{"formula": "elpasolite-type Rb2NaAlF6", "xc": "r2SCAN", "ρ [g/cc]": 3.93, "formation energy ΔE_cp relative to the most competing phases [meV per atom]": -46, "E_coh [eV atom⁻¹]": 4.60}
{"formula": "SrSi2", "sg": "P4332", "expt.": "density 3.45 g/cm³ (cubic, about 1.5 wt% Ca impurity, X-ray density)", "xc": "r2SCAN", "ρ [g/cc]": 3.41, "formation energy ΔE_cp relative to the most competing phases [meV per atom]": -30, "E_coh [eV atom⁻¹]": 4.13}
{"formula": "GdMg5Ag4", "sg": "C2/m, #12", "xc": "r2SCAN", "ρ [g/cc]": 5.85, "formation energy ΔE_cp relative to the most competing phases [meV per atom]": 47, "E_coh [eV atom⁻¹]": 2.57, "D(E_F) [per eV per atom]": 0.44}
{"formula": "SrMnNiP2", "sg": "P4/nmm, #129", "xc": "r2SCAN", "ρ [g/cc]": 4.78, "formation energy ΔE_cp relative to the most competing phases [meV per atom]": 0, "E_coh [eV atom⁻¹]": 4.21, "D(E_F) [per eV per atom]": 0.37}
{"formula": "Zr2Ir5AlB2", "sg": "P4/mbm, #127", "xc": "r2SCAN", "ρ [g/cc]": 14.45, "formation energy ΔE_cp relative to the most competing phases [meV per atom]": 53, "E_coh [eV atom⁻¹]": 7.20, "D(E_F) [per eV per atom]": 0.31}
{"formula": "Cs3FeF6", "sg": "Fm-3m, #225", "xc": "r2SCAN+U", "ρ [g/cc]": 4.43, "formation energy ΔE_cp relative to the most competing phases [meV per atom]": 6}
{"formula": "Na2SnSe2S", "sg": "Cc", "xc": "r2SCAN+rVV10", "ρ [g/cc]": 3.80, "formation energy ΔE_cp relative to the most competing phases [meV per atom]": 37, "E_coh [eV atom⁻¹]": 3.30}
{"formula": "Li6NiCl8", "sg": "Fm-3m", "xc": "r2SCAN", "ρ [g/cc]": 2.41, "formation energy ΔE_cp relative to the most competing phases [meV per atom]": -1, "E_coh [eV atom⁻¹]": 3.50}
{"formula": "Mn2SbN3", "sg": "Cmc21", "xc": "r2SCAN+rVV10", "ρ [g/cc]": 5.63, "formation energy ΔE_cp relative to the most competing phases [meV per atom]": 300, "E_coh [eV atom⁻¹]": 4.17}
{"formula": "YBr", "sg": "C2/m", "xc": "r2SCAN+D4", "ρ [g/cc]": 4.84, "formation energy ΔE_cp relative to the most competing phases [meV per atom]": 63, "D(E_F) [per eV per atom]": 0.38}
{"formula": "α-PtO2", "sg": "P63mc, #186", "expt.": "PtO2 (phase not stated): density 10200 kg/m³ (298 K)", "xc": "optB86b-vdW", "ρ [g/cc]": 10.49, "formation energy ΔE_cp relative to the most competing phases [meV per atom]": 49}
{"formula": "VMnRu2", "sg": "Fm-3m, #225", "xc": "r2SCAN", "ρ [g/cc]": 9.53, "formation energy ΔE_cp relative to the most competing phases [meV per atom]": -7, "E_coh [eV atom⁻¹]": 5.41, "D(E_F) [per eV per atom]": 0.62}
{"formula": "Ba3(CN2)2Te", "sg": "P-3m1, #164", "xc": "r2SCAN", "ρ [g/cc]": 4.14, "formation energy ΔE_cp relative to the most competing phases [meV per atom]": 49, "E_coh [eV atom⁻¹]": 5.40}
{"formula": "AuMo2S4Br", "sg": "Pmm2", "xc": "r2SCAN", "ρ [g/cc]": 5.59, "formation energy ΔE_cp relative to the most competing phases [meV per atom]": 20, "E_coh [eV atom⁻¹]": 4.23}
{"formula": "NaCuTe", "sg": "P4/nmm, #129", "xc": "r2SCAN", "ρ [g/cc]": 5.26, "formation energy ΔE_cp relative to the most competing phases [meV per atom]": 34, "E_coh [eV atom⁻¹]": 3.00}
{"formula": "BaRh5Ge3", "sg": "Cmcm", "xc": "r2SCAN", "ρ [g/cc]": 8.99, "E_coh [eV atom⁻¹]": 5.11, "D(E_F) [per eV per atom]": 0.87}
{"formula": "La2Os2O11", "sg": "I4/mmm, #139", "xc": "r2SCAN", "ρ [g/cc]": 5.83, "formation energy ΔE_cp relative to the most competing phases [meV per atom]": 149, "E_coh [eV atom⁻¹]": 5.50}
{"formula": "RbCaBi", "sg": "P4/nmm", "xc": "r2SCAN", "ρ [g/cc]": 4.30, "formation energy ΔE_cp relative to the most competing phases [meV per atom]": -94, "E_coh [eV atom⁻¹]": 2.60}
{"formula": "La2Al2Si", "sg": "Cmcm, #63", "xc": "r2SCAN", "ρ [g/cc]": 4.63, "E_coh [eV atom⁻¹]": 4.60, "D(E_F) [per eV per atom]": 0.40}
{"formula": "Tl3PS4", "sg": "Cmcm, #63", "case": "spin-unpolarized", "expt.": "Tl3PS4 (K3PS4 type, Pnma): density 6.04 g/cm³ (X-ray density, X-ray diffraction)", "xc": "r2SCAN+rVV10", "ρ [g/cc]": 6.14, "E_coh [eV atom⁻¹]": 3.36}
{"formula": "TlTaF6", "sg": "R-3, #148", "xc": "r2SCAN", "ρ [g/cc]": 6.38, "formation energy ΔE_cp relative to the most competing phases [meV per atom]": -50, "E_coh [eV atom⁻¹]": 5.12}
{"formula": "Co2SbOF5", "sg": "P-1, #2", "xc": "r2SCAN+U", "ρ [g/cc]": 5.10, "formation energy ΔE_cp relative to the most competing phases [meV per atom]": 35}
{"formula": "HfGeO4", "sg": "I41/a", "xc": "PBE", "ρ [g/cc]": 8.19, "formation energy ΔE_cp relative to the most competing phases [meV per atom]": -8, "E_coh [eV atom⁻¹]": 6.31}
{"formula": "HgPdV2S4", "sg": "C2/m, #12", "xc": "r2SCAN", "ρ [g/cc]": 5.96, "formation energy ΔE_cp relative to the most competing phases [meV per atom]": 136, "E_coh [eV atom⁻¹]": 3.98, "D(E_F) [per eV per atom]": 0.32}